## NaPb<sub>2</sub>ScO<sub>6</sub> (space group R3)
r²SCAN results
r2SCAN-calculated gap in the absence of spin-orbit effects: 1.31 eV